DFT results

With DFT-r2SCAN, we obtain for a freestanding 0.59-nm-thick (101)-oriented thin film of MoSi2 (I4/mmm) ([1-1-1] transport at 300 K, 6 atomic layers, two Si-terminated surfaces with an as-cut outer Si–Mo interlayer distance of 0.99 Å) (remark: not checked against measurements) a ballistic conductance per width (Fermi level shifted by -0.2 eV) of 5.05 G₀/nm, a ballistic conductance per width (Fermi level shifted by -0.1 eV) of 4.69 G₀/nm, a ballistic conductance per width (Fermi level shifted by +0.1 eV) of 4.61 G₀/nm and a ballistic conductance per width (Fermi level shifted by +0.2 eV) of 4.88 G₀/nm. With LAK, we obtain for La3Pd5Si (Imma) (r2SCAN structure, axes a < c < b) a product ρλ of resistivity and mean free path (constant mean free path, along a) of 26.3 ×10⁻¹⁶ Ω m², a product ρλ of resistivity and mean free path (constant mean free path, along b) of 34.1 ×10⁻¹⁶ Ω m², a product ρλ of resistivity and mean free path (constant mean free path, along c) of 38.0 ×10⁻¹⁶ Ω m² and a product ρλ of resistivity and mean free path (constant mean free path, from the conductivity's mean over directions) of 32.0 ×10⁻¹⁶ Ω m². Calculations on an O atom (bonded to 1 In and 3 Zn; 3.91 Å from the defect) at an O vacancy (charge +2; the missing O was bonded to 1 In and 3 Zn; nearest metals Zn at 1.9 Å, Zn at 2.1 Å, In at 2.2 Å, Zn at 2.5 Å and Zn at 3.6 Å) in non-crystalline In–Ga–Zn oxide with [In]:[Ga]:[Zn] = 1:1:4 with DFT-r2SCAN (remark: not checked against measurements; a learned potential made the glass; without the cell's charged background, about 0.2 eV higher per unit of positive charge; with the core hole its sign may differ) yield an initial-state O 1s binding-energy shift (relative to its element's mean in the defect-free film) of 0.23 eV and an initial-state O 1s binding-energy shift (relative to the same atom without the defect) of 0.16 eV. Calculations on CH3C(CH3)O adsorbed on Si-terminated TiSi2(111) (Strukturbericht C54) with detailed balance with unit sticking on optB88-vdW//rev-vdW-DF2 (remark: the same calculation in rev-vdW-DF2 missed its lab check on binding energies) yield a log10 of the desorption rate constant in s⁻¹ (200 °C) of 6.4, a log10 of the desorption rate constant in s⁻¹ (300 °C) of 8.5 and a log10 of the desorption rate constant in s⁻¹ (400 °C) of 10.0. Calculations on H interstitial migration in face-centered cubic Ir (path: the lowest for long-range travel) with DFT-r2SCAN (remark: the same calculation in PBEsol missed its lab check) yield a migration volume (positive if pressure raises the barrier) of 1.2 Å³, a slope of the migration barrier with tensile biaxial strain in the (111) plane (minimum over orientations) of -95 meV/%, a slope of the migration barrier with tensile biaxial strain in the (111) plane (maximum over orientations) of -24 meV/% and a slope of the migration barrier with tensile strain under uniaxial stress along [100] of -12 meV/%. Calculations on the etch step *MoCl2 + *Cl → MoCl3(g) (the Mo is an adatom, and takes Cl from the terrace) on Mo(110) with a terrace Cl coverage of 0.9 nm⁻² (1.12 nm² slab cell) with r²SCAN+rVV10 (remark: other bonds change too) yield a Bader charge of the reacting Cl atom at the transition state of -0.64 e. Calculations on an O atom (neighbours Ga at 1.84 Å (which has 4 O), Ga at 1.96 Å (5 O), In at 2.11 Å (5 O); 2.43 Å from the defect) at an O vacancy (charge +2; the missing O was bonded to 1 In, 1 Ga and 1 Zn; nearest metals In at 2.5 Å, Zn at 2.7 Å, Ga at 2.8 Å, Zn at 3.0 Å and In at 3.1 Å) in InGaZnO4 in a low-density amorphous state at 5.24 g/cm³ with HSE06 on r²SCAN geometries (remark: such values missed their lab check; a learned potential made the glass) yield a quadrupole coupling C_Q of ¹⁷O of 3.14 MHz and a field-gradient asymmetry η of 0.25. With r²SCAN+rVV10, we obtain for a free-standing (110) slab of polar orthorhombic (Pca21) HfO2 with 8 cation layers (polar axis ∥ c, double-sided H2O adsorption at 3 per 36 Å² per face) (remark: the same calculation in HSE06 missed its lab check; sensitive to the arrangement of H; the k-mesh can miss a band edge) an ionisation energy (from the bulk band edge, mean of both faces) of 5.80 eV.